First-principles data

Formula & Symmetry & System & Theory & Remark & Result \\
\hline
Al2AgCo & #123 & -3.6% (001) biaxial strain, out-of-plane dimension fixed & DFT (r2SCAN) & - & mean density of states in a window of roughly ±0.2 eV centred on EF 0.248 states/eV per atom; average electron speed at the Fermi level 8.404 10⁵ m/s; spin polarization ratio near the Fermi energy 31.99 %; largest atomic spin magnetic moment 0.606 Bohr magnetons \\
Ni4GeSi3 & #6 & - & DFT (PBEsol) & - & mean density of states in a window of roughly ±0.2 eV centred on EF 0.276 states/eV per atom; G_Hill 83.76 GPa; polycrystalline Young's modulus (Hill) 216.8 GPa \\
FeCo & #65 & - & DFT (PBEsol) & doubtful & mean density of states in a window of roughly ±0.2 eV centred on EF 0.907 states/eV per atom; average electron speed at the Fermi level 3.456 10⁵ m/s \\
Ag & #12 & under biaxial strain of -2.4% in the (001) plane & WC & - & mean density of states in a window of roughly ±0.2 eV centred on EF 0.273 states/eV per atom; average electron speed at the Fermi level 13.95 10⁵ m/s \\